We ran rMS-RPBEl on Fe3CoMnNi (space group P4mm, no. 99) and found that its net moment is 1.91 μB/atom.

We ran HSE06 on wolframite-type MnMoO4 (space group P2/c) (-2.25% biaxial strain in the (001) plane, other dimensions held) and found that its net moment is 0.83 μB/atom.

We ran r2SCAN on Pb4MnSe2Te3 (space group I4mm, no. 107) ((001) plane strained biaxially by +2.4%) (remark: not the ground state) and found that its net moment is 0.50 μB/atom.

When Na3NiO2 (space group P4_2/mnm, no. 136) (antiferromagnetic order between adjacent (001) planes) is calculated with r2SCAN, the net moment is 0.00 μB/atom.

We ran PBEsol on Nd2S2Te (space group I4/mmm, no. 139) and found that its net moment is 1.20 μB/atom.

When HgCrF6 (space group R-3, no. 148) is calculated with r2SCAN, the net moment is 0.25 μB/atom.

When BaCuCrAs2 (space group I-4m2, no. 119) (UUD spin structure) is calculated with PBEsol, the net moment is 0.15 μB/atom.

We ran WC on manganese tetraboride (space group Immm, no. 71) (applied [001]–[100] shear of +4.5%) and found that its net moment is 0.10 μB/atom.

We ran PBEsol on FeNi2Au (space group R-3m, no. 166) ((0001) plane strained biaxially by +0.75%) and found that its net moment is 0.98 μB/atom.

We ran PBEsol on monoclinic sodium nickel oxide ((001) plane strained biaxially by -1.5%) and found that its net moment is 0.25 μB/atom.

We ran r2SCAN on TlCoF3 (space group P4/mmm, no. 123) and found that its net moment is 0.00 μB/atom.

When Fe6PbSi (space group R-3m, no. 166) is calculated with PBEsol, the net moment is 1.38 μB/atom.

When Ti3In2 (space group R-3m, no. 166) is calculated with r2SCAN, the net moment is 0.35 μB/atom.

When TiMnPtIn (space group F-43m) is calculated with r²SCAN+SOC (remark: doubtful), the net moment is 0.73 μB/atom.

When CuAlF5 (space group Immm, no. 71) is calculated with r2SCAN, the net moment is 0.14 μB/atom.

When PuCd3 (space group Pm-3m, no. 221) is calculated with HSE03 (remark: not the ground state), the net moment is 0.00 μB/atom.

We ran PBEsol on VSn3S4Te4 (space group P3m1, no. 156) and found that its net moment is 0.10 μB/atom.

We ran HSE06 on Ag2CoSiTe4 (space group I-42m, no. 121) ((001) plane strained biaxially by +2.4%) and found that its net moment is 0.37 μB/atom.

We ran HISS on FePd3Ag (space group Cmcm, no. 63) (remark: doubtful: it relaxed to a cell whose proportions differ from the given one's by over 8%) and found that its net moment is 0.78 μB/atom.

When KU2S6 (space group Immm, no. 71) is calculated with HISS (remark: doubtful: the k-mesh, or the interpolation on it, may be too coarse), the net moment is 0.38 μB/atom.

When VPd7 (space group Fm-3m) is calculated with OFR2, the net moment is 0.19 μB/atom.

When Gd2AgZn (space group P4/mmm, no. 123) ((001) plane strained biaxially by +2%) is calculated with MS-B86bl, the net moment is 3.75 μB/atom.

We ran SCAN+rVV10 on RhCo2Pt2 (space group C2/m) and found that its net moment is 1.04 μB/atom.

We ran WC on RhCoAl2 (space group Pm-3m, no. 221) and found that its net moment is 0.04 μB/atom.